When Ge2P6Pb3Sn [P31m, trigonal] is calculated with r²SCAN (remark: doubtful: it includes the strain energy of another functional's geometry), the mixing enthalpy with respect to P3m1 PbSnP2 and P3m1 PbGeP2 is -4.361 meV/atom.